Task: estimate the GGA-PBE result for a nitrogen-for-oxygen substitution (N(O)) (site 2 of 4) in ordered Ba₀.₅Sr₀.₅TiO₃ (P4mm, No. 99) (site fraction 1/24).
Answer: substitution energy 5.24 eV

Task: estimate the SevenNet-l3i5 (machine-learned potential) result for P substituting for N (next to 6 Mo) in WMo3N4 (P-3m1) (1 in 16).
Answer: substitution energy 0.62 eV

Q: What does GGA-PBEsol give for a carbon-for-oxygen substitution (C(O)) in Zr₃O (R3̄c, No. 167) (site fraction 1/8) (remark: doubtful: it includes the strain energy of another functional's geometry)?
A: The substitution energy is 4.10 eV.

Task: estimate the r²SCAN result for a bismuth-for-germanium substitution (Bi(Ge)) (site 2 of 2) in ZrGe₃O₈ (Immm, No. 71) (site fraction 1/6).
Answer: substitution energy 3.68 eV

Task: estimate the r2SCAN+D3(BJ) result for a calcium-for-scandium substitution (Ca(Sc)) in ScAgP₂S₆ (P3̄1c, No. 163) (site fraction 1/4).
Answer: substitution energy 1.26 eV

Task: estimate the PET-OMAD-S+D3(BJ) (machine-learned potential) result for As substituting for Te (6-fold site) in rhombohedral Sb2Te3 (R-3m) (1 in 21).
Answer: substitution energy 0.55 eV

Q: What does GGA-PBEsol give for a carbon-for-nitrogen substitution (C(N)) (site 6 of 6) in In₅AlN₆ (P3m1, No. 156) (site fraction 1/18) (remark: doubtful)?
A: The substitution energy is 3.19 eV.

Task: estimate the MACE-MPA-0 (machine-learned potential) result for a lead-for-copper substitution (Pb(Cu)) in CuAlTe₂ (copper aluminum telluride) (R3̄m, No. 166) (site fraction 1/7).
Answer: substitution energy 0.00 eV

Task: estimate the GGA-PBEsol result for Se substituting for S (next to 3 Sn) in ZrSn3S8 (R-3m) (1 in 16).
Answer: substitution energy 0.16 eV

Q: What does GGA-PBE give for an iodine-for-tellurium substitution (I(Te)) (next to 2 Pd and 1 Pt) in PtPdTe₂Se₂ (Pm, No. 6) (site fraction 1/8)?
A: The substitution energy is 0.44 eV.

Task: estimate the GGA-PBE result for a gallium-for-magnesium substitution (Ga(Mg)) in ordered Mg₀.₅Zn₀.₅Se (P4̄m2, No. 115) (site fraction 1/8).
Answer: substitution energy 2.29 eV

Task: estimate the PET-OMat-S+D3(BJ) (machine-learned potential) result for a selenium-for-phosphorus substitution (Se(P)) in ordered InAs₀.₇₅P₀.₂₅ (P4̄3m, No. 215) (site fraction 1/4).
Answer: substitution energy -0.58 eV

Q: What does GGA-PBE give for Ge substituting for Si in β-Si3N4 (P63/m) (1 in 12)?
A: The substitution energy is 2.50 eV.

Q: What does GGA-PBE give for Al substituting for Sn in CoSn2 (I4/mcm) (1 in 16) (remark: doubtful: it includes the strain energy of another functional's geometry)?
A: The substitution energy is -0.33 eV.

Task: estimate the PET-OMat-S (machine-learned potential) result for a tungsten-for-zirconium substitution (W(Zr)) in ZrN (zirconium mononitride) (I4/mmm, No. 139) (1-in-16 doping, with -0.75% equibiaxial strain parallel to (001)).
Answer: substitution energy 3.81 eV

Q: What does WC give for Ti substituting for Nb (site 2 of 2) in LaYNb2O8 (C2) (1 in 4)?
A: The substitution energy is 1.50 eV.

Q: What does SevenNet-l3i5 (machine-learned potential) give for an arsenic-for-oxygen substitution (As(O)) in zircon-type hafnium orthosilicate (site fraction 1/24)?
A: The substitution energy is 8.89 eV.

Task: estimate the MACE-MPA-0 (machine-learned potential) result for a hafnium-for-yttrium substitution (Hf(Y)) in YB₆ (yttrium hexaboride) (Pm3̄m, No. 221) (site fraction 1/8).
Answer: substitution energy 2.38 eV

Q: What does SevenNet-0 (machine-learned potential) give for a tellurium-for-bismuth substitution (Te(Bi)) in Li₆SbBi (R3̄m, No. 166) (-0.5% (0001) biaxial strain ({111} of the parent cubic lattice), 1 out of 4 replaced)?
A: The substitution energy is -1.09 eV.

Task: estimate the GGA-PBEsol result for an aluminum-for-tin substitution (Al(Sn)) in Cs₄Au₇Sn₂ (R3̄m, No. 166) (site fraction 1/4).
Answer: substitution energy 0.11 eV

Task: estimate the GGA-PBE result for a boron-for-silicon substitution (B(Si)) in Ge₅Si (P3m1, No. 156) (site fraction 1/4).
Answer: substitution energy 1.03 eV

Task: estimate the GGA-PBEsol result for Sn substituting for Sb in famatinite Cu3SbS4 (I-42m) (1 in 4).
Answer: substitution energy -1.00 eV

Task: estimate the PBE+D3(BJ) result for N substituting for S (site 4 of 5) in W4S5Se3 (P3m1) (1 in 15).
Answer: substitution energy 1.81 eV

Q: What does PET-OMat-S (machine-learned potential) give for Ga substituting for Pt in TiPtS2Se2 (P-3m1) (1 in 4) (remark: doubtful: it includes the strain energy of another functional's geometry)?
A: The substitution energy is 0.07 eV.

Q: What does vdW-DF-C09 give for a tungsten-for-tantalum substitution (W(Ta)) in ZrTiTaN₃ (P3m1, No. 156) (site fraction 1/4) (remark: doubtful: it includes the strain energy of another functional's geometry)?
A: The substitution energy is 1.91 eV.

Task: estimate the PET-OMAD-S (machine-learned potential) result for Ga substituting for Sn in SnPtTe4 (P2/m) (1 in 4) (remark: doubtful: it includes the strain energy of another functional's geometry).
Answer: substitution energy -0.07 eV

Q: What does PET-OMAD-S (machine-learned potential) give for Ga substituting for Si (next to 2 Si and 4 Ti) in HfTi3Si8 (C2) (1 in 24)?
A: The substitution energy is 0.16 eV.

Task: estimate the GGA-PBE result for Hg substituting for In (site 2 of 3) in In3Al2P4As (Cm) (1 in 9) (remark: doubtful: it includes the strain energy of another functional's geometry).
Answer: substitution energy 1.45 eV

Task: estimate the GGA-PBEsol result for a gold-for-zinc substitution (Au(Zn)) (next to 3 S and 1 Se) in CdZn₂S₂Se (P3m1, No. 156) (site fraction 1/8).
Answer: substitution energy 2.32 eV

Task: estimate the PET-OMat-S (machine-learned potential) result for an aluminum-for-mercury substitution (Al(Hg)) in Mg₂Hg (Pnma, No. 62) (site fraction 1/8).
Answer: substitution energy 0.77 eV

Task: estimate the GGA-PBE result for a tungsten-for-scandium substitution (W(Sc)) in CsCl-type ScCu (site fraction 1/16).
Answer: substitution energy 2.27 eV

Task: estimate the PET-MAD-S 1.6 (machine-learned potential) result for an arsenic-for-tellurium substitution (As(Te)) in a sheet of TiPtSe₃Te (site fraction 1/6).
Answer: substitution energy 0.79 eV